[r²SCAN] InGaZnO4 (amorphous, quench rate = 270 K/ps), In atom (neighbours O at 2.06, 2.07, 2.09, 2.18 and 2.46 Å; nearest metal In at 3.15 Å; 2.09 Å from the defect) at an O vacancy (charge +1; the missing O was bonded to 2 In and 1 Ga; nearest metals In at 2.0 Å, In at 2.1 Å, Ga at 2.3 Å, Ga at 3.5 Å and In at 3.8 Å) (remark: not checked against measurements; a learned potential made the glass; this method's Ga and In couplings were 30 to 70% too small in two measured radicals; the isotropic part lacks core polarization; this form is never the stable one in HSE06): isotropic ¹¹⁵In hyperfine coupling = 241 MHz, principal ¹¹⁵In hyperfine value (smallest in size) = 231 MHz, principal ¹¹⁵In hyperfine value (middle in size) = 232 MHz, principal ¹¹⁵In hyperfine value (largest in size) = 260 MHz